Simulation summary

Compound; System; Method; Result
pair of neutral Ca and Re atoms in vacuum; energetically lowest electronic state obtained; scalar-relativistic r2SCAN; "E_HOMO at R = 0.3 Å -4.60 eV; E_HOMO at R = 0.35 Å -4.67 eV; E_HOMO at R = 0.4 Å -4.29 eV; E_HOMO at R = 0.45 Å -4.00 eV; E_HOMO at R = 0.5 Å -3.90 eV; E_HOMO at R = 0.6 Å -3.92 eV"
pair of neutral Co and Te atoms in vacuum; energetically lowest electronic state obtained; scalar-relativistic r2SCAN; E_HOMO at R = 2.2 Å -5.53 eV
an isolated pair of neutral Ar and Ru atoms; lowest electronic state found; scalar-relativistic r2SCAN; "E_HOMO at R = 1.2 Å -5.21 eV; E_HOMO at R = 1.3 Å -5.20 eV; E_HOMO at R = 1.4 Å -4.60 eV; E_HOMO at R = 1.5 Å -4.16 eV; E_HOMO at R = 1.6 Å -4.26 eV; E_HOMO at R = 1.8 Å -4.05 eV"
an isolated pair of neutral Cl and Nb atoms; lowest electronic state found; scalar-relativistic r2SCAN; E_HOMO at R = 2 Å -3.80 eV
pair of neutral Sb and Ta atoms in vacuum; energetically lowest electronic state obtained; scalar-relativistic r2SCAN; "E_HOMO at R = 1.5 Å -4.43 eV; E_HOMO at R = 1.6 Å -4.42 eV; E_HOMO at R = 1.8 Å -4.77 eV; E_HOMO at R = 2 Å -4.90 eV; E_HOMO at R = 2.2 Å -4.96 eV; E_HOMO at R = 2.4 Å -5.10 eV"
pair of neutral Hg and Tl atoms in vacuum; energetically lowest electronic state obtained; scalar-relativistic r2SCAN; E_HOMO at R = 2.8 Å -3.18 eV
pair of neutral Ni and Cd atoms in vacuum; energetically lowest electronic state obtained; scalar-relativistic r2SCAN; "E_HOMO at R = 0.3 Å -5.68 eV; E_HOMO at R = 0.35 Å -4.80 eV; E_HOMO at R = 0.4 Å -6.01 eV; E_HOMO at R = 0.45 Å -6.12 eV; E_HOMO at R = 0.5 Å -5.25 eV; E_HOMO at R = 0.6 Å -5.03 eV"
pair of neutral Ag and Re atoms in vacuum; energetically lowest electronic state obtained; scalar-relativistic r2SCAN; "E_HOMO at R = 0.4 Å -4.95 eV; E_HOMO at R = 0.45 Å -4.22 eV; E_HOMO at R = 0.5 Å -3.96 eV; E_HOMO at R = 0.6 Å -4.52 eV; E_HOMO at R = 0.7 Å -4.73 eV; E_HOMO at R = 0.8 Å -4.35 eV"
pair of neutral Ne and Hf atoms in vacuum; energetically lowest electronic state obtained; scalar-relativistic r2SCAN; "E_HOMO at R = 0.6 Å -2.97 eV; E_HOMO at R = 0.7 Å -3.17 eV; E_HOMO at R = 0.8 Å -2.97 eV; E_HOMO at R = 0.9 Å -4.12 eV; E_HOMO at R = 1 Å -3.69 eV; E_HOMO at R = 1.1 Å -3.21 eV"
pair of neutral Fe and Ge atoms in vacuum; energetically lowest electronic state obtained; scalar-relativistic r2SCAN; E_HOMO at R = 2 Å -4.52 eV
pair of neutral Cu and Br atoms in vacuum; energetically lowest electronic state obtained; scalar-relativistic r2SCAN; "E_HOMO at R = 1.2 Å -6.88 eV; E_HOMO at R = 1.3 Å -6.59 eV; E_HOMO at R = 1.4 Å -6.39 eV; E_HOMO at R = 1.5 Å -6.25 eV; E_HOMO at R = 1.6 Å -6.15 eV; E_HOMO at R = 1.8 Å -6.04 eV"
an isolated pair of neutral Be and Rh atoms; lowest electronic state found; scalar-relativistic r2SCAN; "E_HOMO at R = 0.125 Å -3.15 eV; E_HOMO at R = 0.15 Å -3.15 eV; E_HOMO at R = 0.2 Å -3.18 eV; E_HOMO at R = 0.25 Å -3.31 eV; E_HOMO at R = 0.3 Å -3.49 eV; E_HOMO at R = 0.35 Å -3.53 eV"
pair of neutral Te and Pt atoms in vacuum; energetically lowest electronic state obtained; scalar-relativistic r2SCAN; "E_HOMO at R = 0.9 Å -5.99 eV; E_HOMO at R = 1 Å -6.31 eV; E_HOMO at R = 1.1 Å -5.91 eV; E_HOMO at R = 1.2 Å -5.22 eV; E_HOMO at R = 1.3 Å -5.19 eV; E_HOMO at R = 1.4 Å -5.52 eV"
pair of neutral Ni and Rb atoms in vacuum; energetically lowest electronic state obtained; scalar-relativistic r2SCAN; "E_HOMO at R = 1.2 Å -3.03 eV; E_HOMO at R = 1.3 Å -3.01 eV; E_HOMO at R = 1.4 Å -3.00 eV; E_HOMO at R = 1.5 Å -2.99 eV; E_HOMO at R = 1.6 Å -3.00 eV; E_HOMO at R = 1.8 Å -3.11 eV"
an isolated pair of neutral Zr and Sn atoms; lowest electronic state found; scalar-relativistic r2SCAN; "E_HOMO at R = 0.7 Å -4.29 eV; E_HOMO at R = 0.8 Å -4.23 eV; E_HOMO at R = 0.9 Å -4.26 eV; E_HOMO at R = 1 Å -4.26 eV; E_HOMO at R = 1.1 Å -4.24 eV; E_HOMO at R = 1.2 Å -4.24 eV"
pair of neutral P and Cs atoms in vacuum; energetically lowest electronic state obtained; scalar-relativistic r2SCAN; "E_HOMO at R = 1.2 Å -4.22 eV; E_HOMO at R = 1.3 Å -4.27 eV; E_HOMO at R = 1.4 Å -4.31 eV; E_HOMO at R = 1.5 Å -4.33 eV; E_HOMO at R = 1.6 Å -4.32 eV; E_HOMO at R = 1.8 Å -4.22 eV"